B3LYP-D4/C-PCM with no outer waters run on [Ni(NO3)2(H2O)4] in water, octahedral, triplet, ligand bound by 2 O; ligand, in any protonation state: nitrate finished: O-H bond length of the most positive H = 0.971 Å, zero-point energy = 346.5 kJ/mol, coordination number of Ni = 6
DFT (PBEsol) run on Mg-doped monoclinic ZrO2 (P21/c) with Mg on 3.12% of cation sites and charge-compensating vacancies on 1.56% of O sites, clamped to the polar phase's (001) plane at +2% biaxial strain, in its own lowest orientation, one quasi-random Zr31MgO63 cell (remark: not checked against measurements) finished: mean static permittivity (at fixed strain) = 20.0, static permittivity normal to the film (at fixed strain, with its long axis in the film's plane and its twofold axis in the film's plane) = 22.3, mean optical permittivity = 5.20, lowest principal static permittivity (at fixed strain) = 17.2, middle principal static permittivity (at fixed strain) = 20.5, highest principal static permittivity (at fixed strain) = 22.3
a collision-limit estimate on r2SCAN-D4//PBE0-D3(BJ) run on gas-phase reaction LaMeCl2 → LaCl2 + Me (remark: not checked against measurements) finished: log10 of an upper bound on the high-pressure rate constant in s⁻¹ (200 °C) = -11.5, log10 of an upper bound on the high-pressure rate constant in s⁻¹ (300 °C) = -6.6, log10 of an upper bound on the high-pressure rate constant in s⁻¹ (400 °C) = -3.1
transition-state theory on rev-vdW-DF2//r2SCAN+rVV10 run on bare TiN(100), H2O adsorbed on a full inhibitor layer of butanethiol (bound by BuSH → C4H9S* + ½ H2; 5.6 per nm²), 1.78 nm² cell, gas at 10 Pa (remark: r2SCAN+rVV10 missed its lab check on layers' densities and losses; includes a rearrangement of the surface) finished: log10 of the equilibrium fractional coverage by the intact molecule, ignoring reactions (250 °C) = -7.1
r2SCAN+rVV10 run on LaCl3 surface with (10-10) orientation, reaction La* + 3 Cl* + PMe3(g) → La vacancy + LaCl3(PMe3)(g) at a top La atom (originally bonded to 8 Cl), 1.96 nm² cell (remark: not checked against measurements) finished: overall reaction energy per atom removed = 3.65 eV
DD-PBE0 on r2SCAN+rVV10 geometries run on rock-salt MgO with 4 Be for Mg in 16 formula units, one quasi-random cell, (111) film at 0% biaxial strain, space group P1 (remark: not checked against measurements; for one orientation of the dopants) finished: computed band gap = 7.90 eV
transition-state theory on HSE06-D3(BJ)//r2SCAN+rVV10 run on amorphous Ta2O5 with 4.7 OH per nm², reaction Ru(tmm)(CO)3 → Ru(tmm)(CO)2* + CO (Ru(tmm)(CO)3 = tricarbonyl(trimethylenemethane)ruthenium) at a full inhibitor layer of acetic acid (bound by AcOH + OH* → C2H3O2* + H2O; 3.9 per nm²), less one molecule per cell,, 1.27 nm² cell, gas at 10 Pa (remark: not checked against measurements; from a constrained structure, not a true saddle; one patch of a glass that a learned potential made; the slab has a lower form; with estimated vibrations) finished: log10 of the rate constant of the reaction from the adsorbed state in s⁻¹ (250 °C) = -6.5
ωB97M-V/SMD//B3LYP-D4 with 12 explicit outer waters run on reaction of [Cu(H2O)4]⁺ with Br⁻ in water to give dissolved [CuBr(H2O)3] and H2O (remark: this method missed its lab check; the method's mean absolute error on like measurements is 1.8 log units) finished: log10 of the binding constant at 25 °C = 4.2, standard Gibbs energy of reaction at 25 °C = -23.9 kJ/mol
HSE06 hybrid DFT run on corundum (aluminium oxide), aluminum-site vacancy, charge +3, spin 2, about C1 symmetry, nucleus: O with 4 Al at 1.88 to 2.03 Å, 2.47 Å from the atom with the most spin (remark: a lower, rearranged state exists; the state is in doubt; the ground state is unsure) finished: net p spin on the atom (in its PAW sphere) = 0.145 electrons
r2SCAN meta-GGA run on a-InGaZnO (In:Ga:Zn = 1:3:6), O atom (bonded to 1 Ga and 2 Zn; 3.56 Å from the defect) at interstitial H (charge -1; as a hydroxyl; nearest metals Ga at 2.4 Å, Zn at 2.5 Å, Zn at 2.6 Å, Zn at 2.7 Å and Ga at 2.9 Å) (remark: not checked against measurements; a learned potential made the glass; metals trap two of the electrons, and in HSE06 such forms are almost never as stable as charge +1; includes a lasting rearrangement of the glass; without the cell's charged background, about 0.2 eV higher per unit of positive charge; with the core hole its sign may differ) finished: initial-state O 1s binding-energy shift (relative to its element's mean in the defect-free film) = -0.71 eV, initial-state O 1s binding-energy shift (relative to the same atom without the defect) = 0.01 eV
r2SCAN+rVV10 run on monoclinic As2Se3 (arsenic(III) selenide) (C2/m, #12), magnesium interstitial finished: distance from the Mg atom to its nearest neighbour, Se (charge +2) = 2.67 Å, distance from the Mg atom to its nearest neighbour, Se (charge 0) = 2.54 Å
rev-vdW-DF2//r2SCAN+rVV10 run on a-HfO2 slab with 6.7 surface OH per nm², reaction HfCp2Cl2 → Hf(C5H5)2Cl* + Cl* (HfCp2Cl2 = dichlorobis(cyclopentadienyl)hafnium), 1.19 nm² cell (remark: r2SCAN+rVV10 missed its lab check on barriers; a lower path may exist; one patch of a glass that a learned potential made) finished: activation barrier (from the adsorbed state) = 0.67 eV, transition-state energy (relative to the separated reactants) = -0.49 eV
PBEsol on HSE06 geometries run on monoclinic HfZrO4 (HZO) (Pc, #7), iron substituting for hafnium, polar orthorhombic phase, Hf and Zr in alternate (001) planes, charge 0, spin 3, about C1 symmetry (remark: a lower, rearranged state exists; not a gapped ground state in this method) finished: net spin on all the Fe atoms = 4.05 electrons, net spin on all the Hf atoms = 0.01 electrons, net spin on all the O atoms = 1.91 electrons, net spin on all the Zr atoms = 0.03 electrons
DLPNO-CCSD(T)/CBS//B3LYP-D4 plus ωB97M-V/SMD solvation with no outer waters and a literature proton hydration energy run on acid dissociation [Ge(C2H3O2)(OH)3(H2O)] ⇌ [Ge(C2H3O2)(OH)4]⁻ + H⁺ in water, ligand, in any protonation state: acetate (remark: the same calculation in ωB97M-V/SMD missed its lab check; the method's mean absolute error on like measurements is 4.4 log units) finished: pKa at 25 °C = 1.9
HISS run on bixbyite indium sesquioxide (Ia-3, #206), indium-site vacancy, on the In site with 6 O neighbours at a mean 2.19 Å, net spin 3 μB at charge +2 and 2 μB at charge +1 (remark: the same atoms are lower as another defect; the spin is unsure; such values missed their lab check) finished: relaxation energy (charge +2, from the geometry of charge +1) = 1.19 eV, Huang Rhys factor (charge +2, from the geometry of charge +1) = 37, effective phonon energy (charge +2, along the +2/+1 configuration coordinate) = 29 meV, relaxation energy (charge +1, from the geometry of charge +2) = 1.26 eV, Huang Rhys factor (charge +1, from the geometry of charge +2) = 36, effective phonon energy (charge +1, along the +2/+1 configuration coordinate) = 32 meV
HSE06 on r2SCAN geometries run on low-density a-InGaZnO4 (ρ = 5.53 g/cm³), O atom (bonded to 2 Ga and 1 Zn; 3.87 Å from the defect) at an O vacancy (charge 0; the missing O was bonded to 1 In, 1 Ga and 1 Zn; nearest metals Zn at 2.2 Å, In at 2.2 Å, Ga at 2.6 Å, Zn at 3.2 Å and Zn at 3.3 Å) (remark: such values missed their lab check; a learned potential made the glass; it may ionize in a larger cell) finished: quadrupole coupling C_Q of ¹⁷O = 5.43 MHz